Calculated properties

Calculations on an In atom (neighbours O at 2.04, 2.08, 2.11, 2.14 and 2.19 Å; nearest metal Ga at 2.93 Å; 3.88 Å from the defect) at an O vacancy (charge +2; the missing O was bonded to 1 In and 2 Ga; nearest metals In at 2.1 Å, Ga at 2.6 Å, Ga at 2.7 Å, Ga at 2.8 Å and Zn at 3.0 Å) in amorphous InGaZnO$_4$ (a-InGaZnO$_4$) with r2SCAN ΔSCF (remark: not checked against measurements; a learned potential made the glass; includes a lasting rearrangement of the glass; without the cell's charged background, about 0.2 eV higher per unit of positive charge) yield a core-level In 3d binding-energy shift (relative to its element's mean in the defect-free film) of -0.17 eV.